When the prereaction complex for the insertion IrH(PF$_{3}$)$_{4}$(g) + SiH$_{2}$(g) → Ir(SiH$_{3}$)(PF$_{3}$)$_{4}$(g) (singlet) is calculated with ωB97X-D3(BJ), the Ir–H distance (bond broken in the reaction) is 1.62 Å, the Ir-H MBO (bond broken on reaction) is 0.70, the Ir–Si separation for the bond created by the reaction is 2.76 Å, the Mayer bond order (MBO) of the Ir–Si bond created during the reaction is 0.44, the Si–H separation for the bond created by the reaction is 3.34 Å and the Mayer bond order (MBO) of the Si–H bond created during the reaction is 0.00.